First-principles data

## first transition state in the aqueous cleavage of the Ge-O bond of Ge(OH)3-OSiH3 (a cluster model of SiGe's oxide) by H3PO4, no further explicit waters, etchant at 1 mol/L, associative path; at this point: Ge-O forms and H transfer
ωB97M-V/SMD//B3LYP-D4 results
Ge-O Wiberg bond order (bond to the leaving group): 0.51
partial charge on the central Ge from IAO population analysis: 1.75 e
leaving-oxygen IAO charge: -0.85 e
Wiberg bond index (WBI) for the incipient Ge–O bond: 0.43

## first transition state in the aqueous cleavage of the Ge-O bond of GeH2(GeH3)-OH (a cluster model of germanium) by OH⁻, 3 further explicit waters, etchant at 1 mol/L, associative path; at this point: Ge-O forms and H transfer
ωB97M-V/SMD//B3LYP-D4 results
Ge-O Wiberg bond order (bond to the leaving group): 0.58
partial charge on the central Ge from IAO population analysis: 0.67 e
leaving-oxygen IAO charge: -0.90 e
Wiberg bond index (WBI) for the incipient Ge–O bond: 0.21

## the first transition state in the aqueous cleavage of the Ge-O bond of Ge(OH)3-OSiH3 (a cluster model of SiGe's oxide) by OH⁻, no further explicit waters, etchant at 1 mol/L, associative path; at this point: Ge-O forms and H transfer
ωB97M-V/SMD//B3LYP-D4 results
Ge-O Wiberg bond order (bond to the leaving group): 0.72
partial charge on the central Ge from IAO population analysis: 1.75 e
leaving-oxygen IAO charge: -0.98 e
Wiberg bond index (WBI) for the incipient Ge–O bond: 0.11

## the first intermediate in the aqueous cleavage of the Ge-O bond of Ge(OGeH3)(OH)2-OGeH3 (a cluster model of GeO2) by HF2⁻, 3 further explicit waters, etchant at 1 mol/L, associative path; at this point: adduct
ωB97M-V/SMD//B3LYP-D4 results
Ge-O Wiberg bond order (bond to the leaving group): 0.54
partial charge on the central Ge from IAO population analysis: 1.74 e
leaving-oxygen IAO charge: -0.87 e
Wiberg bond index of the newly formed Ge–F bond: 0.46

## first intermediate in the aqueous cleavage of the Ge-O bond of Ge(OH)F2-OSiH3 (a cluster model of SiGe's oxide) by HF, 3 further explicit waters, etchant at 1 mol/L, associative path; at this point: adduct
ωB97M-V/SMD//B3LYP-D4 results
Ge-O Wiberg bond order (bond to the leaving group): 0.69
partial charge on the central Ge from IAO population analysis: 1.87 e
leaving-oxygen IAO charge: -0.97 e

## second transition state in the aqueous cleavage of the Ge-O bond of Ge(OH)F2-OSiH3 (a cluster model of SiGe's oxide) by HF with H3O⁺, 3 further explicit waters, etchant at 1 mol/L, its parts already together, associative path; at this point: Ge-O forms and H transfer
ωB97M-V/SMD//B3LYP-D4 results
Ge-O Wiberg bond order (bond to the leaving group): 0.58
partial charge on the central Ge from IAO population analysis: 1.86 e
leaving-oxygen IAO charge: -0.96 e
Wiberg bond index (WBI) for the incipient Ge–O bond: 0.07

## second transition state in the aqueous cleavage of the Ge-O bond of Ge(OH)2F-OSiH3 (a cluster model of SiGe's oxide) by OH⁻, 3 further explicit waters, etchant at 1 mol/L, associative path; at this point: H transfer
ωB97M-V/SMD//B3LYP-D4 results
Ge-O Wiberg bond order (bond to the leaving group): 0.67
partial charge on the central Ge from IAO population analysis: 1.73 e
leaving-oxygen IAO charge: -1.00 e

## Ge(OGeH₃)(OH)₂-OGeH₃ cluster model of GeO₂ at the second transition state of germanium–oxygen bond scission by OH⁻ in aqueous medium, 3 further explicit waters, etchant at 1 mol/L, associative path; at this point: Ge-O breaks
ωB97M-V/SMD//B3LYP-D4 results
Ge-O Wiberg bond order (bond to the leaving group): 0.15
partial charge on the central Ge from IAO population analysis: 1.72 e
leaving-oxygen IAO charge: -0.96 e

## second transition state for Ge–O bond cleavage in Ge(OH)₃-OGe(OH)₃ (GeO₂ cluster model) by HF in aqueous solution, 2 further explicit waters, etchant at 1 mol/L, associative path; at this point: H transfer
ωB97M-V/SMD//B3LYP-D4 results
Ge-O Wiberg bond order (bond to the leaving group): 0.47
partial charge on the central Ge from IAO population analysis: 1.77 e
leaving-oxygen IAO charge: -0.87 e

## second intermediate in the aqueous cleavage of the Ge-O bond of Ge(OH)3-OSiH3 (a cluster model of SiGe's oxide) by HF, 1 further explicit water, etchant at 1 mol/L, associative path; at this point: adduct
ωB97M-V/SMD//B3LYP-D4 results
Ge-O Wiberg bond order (bond to the leaving group): 0.36
partial charge on the central Ge from IAO population analysis: 1.78 e
leaving-oxygen IAO charge: -0.83 e
Wiberg bond index of the newly formed Ge–F bond: 0.52